layered hexagonal (held flat) ZnO with uncompensated vacancies on 6.25% of the O sites, no applied stress or strain, modeled with a Zn48O45 cell; HSE06 on r2SCAN+rVV10 geometries (remark: not checked against measurements); VBO vs. wurtzite phase, anion-site alignment 0.59 eV; lowest unoccupied level relative to that of the wurtzite phase, aligned at the anions 0.10 eV
gas-phase ion-pair formation e⁻ + BMe2(OEt) → BMe2⁺ + OEt⁻ + e⁻; PBE0-D3(BJ)//ωB97X-D3(BJ) (remark: not checked against measurements); 0 K thermochemical threshold energy 10.18 eV
one Ca atom on free-standing monolayer 1H-WS2 with two S vacancies, one in each face and as close as they can be; r2SCAN+rVV10 (remark: not checked against measurements); permeation barrier across the sheet, referenced to the landing site 7.25 eV
the aqueous conversion of [In(NH2OH)2(H2O)4]³⁺ (octahedral, singlet, ligand bound by 2 O on N, protonated at amine N ×2) to [In(NH2OH)2(H2O)5]³⁺ (capped octahedral, singlet, ligand bound by 2 O on N, protonated at amine N ×2), balanced by liquid water; ligand, in any protonation state: hydroxylamine; ωB97M-V/SMD//B3LYP-D4 with no outer waters (remark: not checked against measurements); ΔG° at 25 °C 14.0 kJ mol⁻¹
HCl adsorbed on GaAs(100)-(2×2), ending in As-S pairs, coverage 0.78 per nm², intact; ωB97M-V//r2SCAN+rVV10 (remark: not checked against measurements); energy of adsorption, negative when adsorption is favorable -0.35 eV
dissociation of adsorbed cyclo[CCHCH2CHCHCHCHCH] into cyclo[CCCH2CHCHCHCHCH]* and H* on Cu(111); RPBE//rev-vdW-DF2 (remark: not checked against measurements); surface reaction energy ΔE, each adsorbate in its own cell 0.27 eV
gas-phase reaction ScCp2(OiPr) → ScCp2 + OiPr; PBE0-D3(BJ) (remark: not checked against measurements); bond dissociation enthalpy at 298 K 425.2 kJ mol⁻¹; ΔrS(298 K, 1 bar) 197 J/(mol K)
the gas-phase dissociation PdH(acac)⁺ (rearranged) → PdH⁺ + acac, acac: acetylacetonato; ωB97M-V//ωB97X-D3(BJ) (remark: not checked against measurements); dissociation energy D_0 4.49 eV
IGZO (P2/m), F–Mg defect pair (F_{i}–Mg_{Zn}), Ga and Zn ordered in rows, charge 0, spin 1/2, about C1 symmetry, nucleus: Ga with 5 O at 1.88 to 2.12 Å, 3.55 Å from the atom with the most spin; r2SCAN on HSE06 geometries (remark: a lower, rearranged state exists; the isotropic part lacks core polarization; in a test radical the isotropic part was over 25% off the all-electron value); ⁶⁹Ga isotropic hyperfine coupling -40.6 MHz; dipolar hyperfine coupling T(⁶⁹Ga) (A∥ = A_iso + 2T) 2.75 MHz
Ge dangling bond (backed by two Ge and one O) with B in place of the Ge near the interface of Al2O3 on Ge(001), distance from interface 1 0.8 Å, within Ge, upper (001) face adjoining Al2O3; HSE06 (remark: one site in one model; the defect moves or rebonds away from this site); integrated spin density in charge state 0 0.00 Bohr magnetons; length of the shortest bond formed by the B atom, with O, charge state 0 1.293 Å; intrinsic atomic orbital (IAO) partial charge of B in charge state 0 0.10 e
two-step (AB) thermal ALD of Mo on single-crystal Mo(110), A = MoF5, B = SiH(CH3)3, doses: 10 Pa for 2 s then 100 Pa for 10 s, with 5 s purges; a mean-field microkinetic model on rev-vdW-DF2 (worse than guessing on published processes) (remark: this model missed its lab check; saturation is unsure, as dense layers rebuild the surface; no growth of Mo, with solid C favoured; that may be false, as this functional puts deposition too far uphill; the outcome rests on a by-product's vapour pressure, which is very unsure); net Mo atom uptake per ALD cycle at 100 °C 0.00 atoms/nm²
Si(001)-(2×1), bare except at the reaction site, reaction SiH2* → SiH* + H* (decomposition of an adsorbed fragment; the group's H moves to a surface Si atom that is bonded to its site) bridging neighbouring atoms of two dimers in one row (Ge and Ge), surface cell area 2.36 nm²; transition-state theory on RPBE//r2SCAN+rVV10 (remark: r2SCAN+rVV10 missed its lab check on barriers; a state with two lone dangling bonds may have a lower, spin-polarized form); decadic logarithm of the kinetic constant for passing over the barrier, k in s⁻¹, at 400 °C 7.6; decadic logarithm of the kinetic constant for passing over the barrier, k in s⁻¹, at 600 °C 8.9; decadic logarithm of the kinetic constant for passing over the barrier, k in s⁻¹, at 800 °C 9.7; decadic logarithm of the kinetic constant for passing over the barrier, k in s⁻¹, at 1000 °C 10.2
4H-SiC (space group P6₃mc) with 1.56% of the Si atoms replaced by Al (7.6×10²⁰ cm⁻³), charge-neutral periodic doping, hexagonal site bonded to 4 carbon atoms, cell fixed to the undoped r2SCAN lattice, dopant site symmetry 3m, no spin-orbit interaction; r²SCAN (remark: not checked against measurements; another form is close in energy, and other methods may prefer it); hole Fermi energy Ev − EF of the undoped host at equal hole density in the rigid-band approximation 0.135 eV; DOS(EF) of the pristine host under equivalent rigid-band hole doping 8.5e+21 per eV per cm³
(10-14) CoCl2 surface, top Co atom (originally bonded to 5 Cl) carrying 1 NMe2 (the surface has 1 Cl fewer), surface unit cell of 1.49 nm²; r2SCAN+rVV10; q_Bader(Co) 1.19 e; total ligand charge from Bader analysis -0.43 e; displacement of the Co atom away from the surface 0.17 Å; bond length from the Co atom to its nearest bonded surface atom 2.36 Å; number of surface atoms still bonded to the Co atom 4
Co/Si-terminated CoSi(100) with adsorbed C2H4; r2SCAN+rVV10//rev-vdW-DF2 (remark: the same calculation in rev-vdW-DF2 missed its lab check; the slab's lower magnetic state isn't used); Ead (negative = bound) -1.47 eV; formation energy with CH4(g) and H2(g) as reference states 1.15 eV
C dangling bond (backed by three Si) with added H near the interface of nitrided SiO2 on the polar faces of 4H-SiC, 1.0 Å into the 4H-SiC from interface 2, the C face, (000-1), of 4H-SiC against nitrided SiO2; HSE06 (remark: one site in one model); integrated spin density in charge state 0 0.00 Bohr magnetons
MnI(CO)⁻ + CO channel of dissociative attachment to MnI(CO)2 in the gas phase; r2SCAN-D4//ωB97X-D3(BJ) (remark: not checked against measurements); 0 K thermochemical threshold energy -0.72 eV
pristine (100) surface of TiN, reaction [C5H4N]* + Hf(NMe2)4 → NMe2* + [C5H4N]Hf(NMe2)3* (Hf(NMe2)4 = tetrakis(dimethylamido)hafnium) at a full inhibitor layer of pyridine (bound by pyridine → C5H4N* + ½ H2; 4.5 per nm²), less one molecule per cell,, 1.78 nm² surface unit cell; rev-vdW-DF2//r2SCAN+rVV10 (remark: not checked against measurements; from a constrained structure, not a true saddle; its electronic state is in doubt); activation barrier from the adsorbed state 3.51 eV
Ga-doped SrHfO3 perovskite with 1 Ga on Hf sites and 1 interstitial hydrogen per 8 f.u., minimum-energy configuration among those sampled, fully optimized, P1 symmetry, a ≤ b ≤ c in pseudocubic notation; PBEsol on r2SCAN+rVV10 geometries (remark: this method missed its lab check); optical relative permittivity parallel to a 4.40; ε∞ along b 4.40; high-frequency dielectric constant along c 4.35
InGaZnO4 (R3m) with Nb on 11.1% of the Ga sites (1.4×10²¹ cm⁻³), crystal with Ga and Zn in separate layers, periodic array of neutral dopants, at the undoped r2SCAN lattice, site symmetry m, no spin-orbit coupling; TASK on r2SCAN geometries (remark: not checked against measurements; another form is close in energy, and other methods may prefer it); mean energy of the minority-spin Nb d level in the conduction band (above the valence band edge) 5.13 eV; bottom of the minority-spin Nb d level in the conduction band (above the valence band edge) 4.68 eV; top of the minority-spin Nb d level in the conduction band (above the valence band edge) 5.69 eV; occupancy f of the Nb-d level in the CB (minority spin) 0.0 %; share on Nb of the minority-spin Nb d level in the conduction band 65 %
oxidation of the Ge–Ge bond in the germanium cluster model Ge(OH)3–GeH3 by HO2⁻ in aqueous solution, with 3 extra water molecules treated explicitly, 1 mol L⁻¹ etchant, oxidation via a multistep mechanism; ωB97M-V/SMD//B3LYP-D4 (remark: this method missed its lab check; the change with temperature is unreliable; probably too high, as this functional overestimates saddles with a long O-O bond; ωB97M-V's barriers for Ge and SiGe are far above those from measured etch rates); ΔG‡ at 80 °C (maximum rise in G from the reactants or any prior minimum) 85.2 kJ mol⁻¹; log10 of the pseudo-first-order Eyring rate constant per bond in s⁻¹ at 80 °C and 1 mol/L etchant 0.3
the aqueous conversion of [Ru(C4H4O6)(H2O)4]⁺ (octahedral, doublet, ligand bound by 1 alcohol O and 1 carboxyl O, protonated at alcohol O and carboxyl O) to [Ru(C4H5O6)(OH)(H2O)4]⁺ (octahedral, doublet, ligand bound by 1 carboxyl O, protonated at alcohol O ×2 and carboxyl O), balanced by liquid water; ligand, in any protonation state: L-tartrate; LC-ωPBE-D3(BJ)/SMD//B3LYP-D4 with no outer waters (remark: not checked against measurements); ΔG° at 25 °C 21.9 kJ mol⁻¹
bare α-Al2O3 (0001) substrate, surface Al atom (bonded to 3 O, and to O of the adsorbate; 0.3 Å above the adsorbate-free surface's top heavy atom) beside intact adsorbed acetic acid, 0.73 nm⁻² coverage; r2SCAN ΔSCF on r2SCAN+rVV10 geometries (remark: its calibration, in a metal, may not carry over; at best metastable, as a reacted form is lower); Al 2p3/2 core-level binding energy (CLBE, from the surface's pre-adsorption vacuum level, aligned to one measured peak) 78.53 eV
an adatom of Br on free-standing monolayer 2H-WSe2; dielectric-dependent range-separated hybrid r2SCAN (remark: a charge is only barely stable; such values missed their lab check); (+1/0) thermodynamic transition level above the valence band edge 0.04 eV; (+1/0) thermodynamic transition level below the conduction band edge 2.54 eV; defect level ε(+1/0) with respect to the vacuum level -5.73 eV